DFT results

Fe2O(SO4)2 (C2/m, No. 12), (1 0 -1) surface plane, terminated by O over FeO2, from the bulk band edges by HSE06 => electron affinity χ 4.81 eV
ZnVO3 (Cmcm, No. 63), (1 1 0) surface plane, terminated by Zn over 3 O, from the bulk band edges by HSE06 => electron affinity χ 2.40 eV
BiAsTe3 (P21/m, No. 11), (1 0 0) surface plane, terminated by Te over AsTe, from the bulk band edges by r²SCAN+rVV10 => electron affinity χ 4.53 eV
Na4UO5 (I4/m, No. 87), (1 1 0) surface plane, terminated by Na over O, from the bulk band edges by r2SCAN => electron affinity χ 2.14 eV
Sn2TeSe6 (C2/m, No. 12), (1 0 -1) surface plane, terminated by a half layer of Se over a half layer of Se, Sn, Se and Sn, from the bulk band edges by HSE06 => electron affinity χ 5.38 eV
Ba3ZnON2 (P4/mmm, No. 123), (1 0 0) surface plane, terminated by a half layer of Ba2O over BaZnN2, from the bulk band edges by HSE06 (remark: The ionisation energy lies outside the usual range, so it may be wrong) => electron affinity χ 0.50 eV
Gd3GaO6 (Cmc21), (010) surface, ending in 2 O over O and 3 Gd, from the bulk band edges by HSE06 => electron affinity χ 1.50 eV
CaY2O4 (Fd-3m), (311) surface, ending in half a plane of Y over 3 O, from the bulk band edges by HSE06 => electron affinity χ -0.03 eV